DFT results

optB86b-vdW on r2SCAN geometries run on tungsten carbide W2C [P-31m], Nb_i (remark: not checked against measurements; it pushes an atom of W off its site) finished: E_sol(Nb) vs. bulk Nb = 5.17 eV
rev-vdW-DF2 run on acetylacetonate species AlH2(acac) adsorbed on the (111) face of platinum, acac: acetylacetonate finished: ZPE change on adsorption = -0.04 eV, net Bader charge of the adsorbate = 0.08 e, work function change upon adsorption at one adsorbate per 1.29 nm² = -0.33 eV, highest harmonic wavenumber of the adsorbate = 3061 cm-1
r2SCAN on r2SCAN+rVV10 geometries run on Br_Se-substituted γ-InSe (R3m) at an Br fraction of 3.12% on the Se site, 5.3×10²⁰ cm⁻³, bulk layered crystal, periodic array of neutral dopants, site beside 3 In (in its layer's upper half, along z), at the undoped r2SCAN+rVV10 lattice, site symmetry 3m (remark: the same calculation in HSE06 missed its lab check; another form is close in energy, and other methods may prefer it) finished: spin-orbit correction to the optical effective mass m*_opt in a rigid-band model of the pristine host at equal electron density = 1 %
RPBE on rescaled rev-vdW-DF2 geometries run on migration of the O atom deeper into tetragonal MoSi2 at its Si-terminated (112) surface, weakest-bound O_ads of 8 per cell (9.7 atoms nm⁻²), starting in the first 2.15 Å below the surface and ending 2.15–4.3 Å below it, both at minimum-energy sites, coadsorbates staying on the surface (remark: not checked against measurements; the layer reconstructs the surface, and other reconstructions may be lower; a whole plane shifted sideways, so it may depend on the slab's size; metastable, as a structure with a displaced host atom lies over 1 eV lower; not the effective barrier, as the route passes a lower minimum that would trap the atom) finished: ETS − EIS without zero-point energy = 3.19 eV
HSE06 on r2SCAN geometries run on non-crystalline Ga-Zn oxide of metal composition Ga:Zn = 1:1, O atom (bonded to 1 Ga and 3 Zn; 2.83 Å from the defect) at an O vacancy holding one H (charge +1; as H on metal; the missing O was bonded to 2 Ga and 2 Zn; nearest metals Ga at 1.8 Å, Ga at 2.1 Å, Zn at 2.4 Å, Zn at 2.4 Å and Zn at 3.5 Å) (remark: such values missed their lab check; a learned potential made the glass) finished: C_Q(¹⁷O) = -2.86 MHz
GGA-PBEsol run on NH2/NH-terminated β-Si3N4(0001) (6.0 NH2 nm⁻², 6.0 NH nm⁻²), band of the Si-N stretch of NH2 bonded to Si (mixed with the motion of the slab's own bonds; 5 modes per cell) at the reacting site before the step N-H* + Hf(NMe2)4 → N-Hf(NMe2)3* + HNMe2, simulation cell of 1.5 nm² (remark: not checked against measurements) finished: IIR per cell (E ⊥ surface) = 82 km/mol
r2SCAN on r2SCAN+rVV10 geometries run on Hf2Si2O5N2 in the amorphous state, reaction Hf-O + NH3 → Hf-NH2 + H-O of one molecule with one Hf-O bond, for cleavage of one 2.02 Å bond selected for a low transition-state energy, where the attacked Hf has 6 O neighbors and the departing O has 2 Hf neighbors, with an Hf–O–Hf angle of 104° (remark: barely checked against measurements; a learned potential made the glass; other bonds change too; probably about 0.2 eV too low, to judge by coupled cluster on molecules; the search is unsure in glasses with a metal; includes the molecule's move from another atom, where it may react more easily) finished: energy barrier relative to the most stable pre-reaction complex at the bond = 0.34 eV
r2SCAN on HSE06 geometries run on beta-Ga2O3, Se_O, charge +1, spin 1/2, on the O site with 3 Ga at a mean 1.91 Å, about C1 symmetry, nucleus: Ga with 5 O at 1.92 to 2.14 Å and 1 Se at 2.40 Å, 2.4 Å from the atom with the most spin (remark: this charge is never the stable one) finished: ⁶⁹Ga quadrupolar coupling constant CQ = -14.3 MHz, site spin magnetisation (Voronoi-cell integration) = -0.001 electrons
r2SCAN molecular dynamics run on monoclinic HfO2(-111), initially bare, with O replaced by 2 F at 10.7 per nm², recoil ejection of HfF2 from the surface, COM kick to HfF2 along the outward normal, E_recoil = 10.88 eV, 4 Hf-F bonds to slab, group's Hf at depth 1.63 Å from topmost atom, A_cell = 1.31 nm², T = 0 K, one run (remark: may be off, as the trajectory didn't conserve energy well) finished: angle of departure from the surface normal as the recoiling HfF4 comes clear = 16 deg, parallel kinetic energy E∥ of HfF4 on clearing the surface = 0.22 eV, rotation-vibration kinetic energy of the HfF4 fragment as it breaks free of the surface = 1.05 eV, slab kinetic energy as HfF4 clears the surface = 0.78 eV, largest substrate-atom displacement u_max at the instant the emitted HfF4 gets clear = 1.13 Å
r2SCAN+rVV10 on rescaled r2SCAN geometries run on molybdenum carbide Mo2C [Pbcn], chlorine trapped by the molybdenum vacancy, Cl coordinated by 3 Mo and 4 C, host C displaced from the lattice sites (remark: not checked against measurements; the lowest interstitial has a host atom off its site, which may take a high barrier to reach; in the undisturbed crystal it would dissolve less, bind to vacancies more strongly and perhaps move faster) finished: binding energy of interstitial chlorine to the vacancy excluding ZPE (positive for attraction) = 4.12 eV, Cl–vacancy binding energy (relative to interstitial Cl, positive for attraction, with r2SCAN ZPE correction) = 4.13 eV
r2SCAN+rVV10 run on (101) surface of α-cristobalite SiO2 with 4.9 Q³ silanols/nm², band of the Si-O stretch of OH bonded to Si (mixed with the motion of the slab's own bonds; 5 modes per cell) at the reacting site after the step O-SiMe3* + Al2Me6 → O-Al2Me5* + SiMe4 (earlier: SiMe3(NMe2) binds at O-H and loses NMe2 as HNMe2), simulation cell of 1.6 nm² (remark: such values missed their lab check in r2SCAN+rVV10; the product may have lower forms) finished: ω_harm (lowest mode of the band) = 945 cm-1, harmonic wave number of the uppermost mode in the band = 983 cm-1
PBEsol on rescaled r2SCAN geometries run on tantalum nitride TaN [Fm-3m], (100) cleavage, 3.11 Å × 6.22 Å simulation cell, separated along a stepped cut (remark: not checked against measurements; may be of another magnetic state; in r2SCAN the structure is unstable, or nearly so, even before it's strained; may depend on the slab's thickness; the clean faces are a reconstruction, which may need heat to form; the slab has begun to turn into another phase) finished: ideal work of separation to form two relaxed surfaces in the most favorable configuration found with r2SCAN = 2.39 J m-2
r2SCAN + one-dimensional multiphonon theory with HSE06 coupling run on Si2N2O [Cmc21], Ti on Si's site, net spin 0 μB at charge 0 and 1 μB at charge -1 (remark: such values missed their lab check badly, and real capture can be far faster) finished: σn(T = 300 K) for direct multiphonon capture of an electron at a defect of charge 0 = 6.5e-19 cm²
HSE06 on r2SCAN geometries run on non-crystalline In-Zn oxide of metal composition In:Zn = 2:1, In atom (bonded to 5 O; 3.34 Å from the defect) at interstitial H (charge -1; as H on metal; nearest metals Zn at 1.6 Å, Zn at 1.7 Å, In at 2.9 Å, In at 3.3 Å and Zn at 3.6 Å) (remark: such values missed their lab check, which had only other elements; a learned potential made the glass; usually not the lowest form at this charge; includes a lasting rearrangement of the glass) finished: ¹¹⁵In quadrupole coupling C_Q (eQV_zz/h) = -301 MHz
HSE run on gallium nitride GaN, Cd_Ga–Fe_Ga center, 0 charge state, S = 2, near-C1 symmetry finished: total spin population on the Cd atoms = -0.01 electrons, total spin population on the Fe atoms = 3.81 electrons, total spin population on the Ga atoms = 0.12 electrons, total spin population on the N atoms = 0.08 electrons
GGA-PBEsol run on wurtzite GaN with 16.7% Ca and 16.7% Zr on the cation sublattice, (0001) film, εxx = εyy = 0%, single SQS cell (Ga32Ca8Zr8N48), single ferroelectric domain (remark: the same calculation in r2SCAN+rVV10 missed its lab check) finished: effective d33 of a film clamped by its substrate, along the film normal = 7.24 pm/V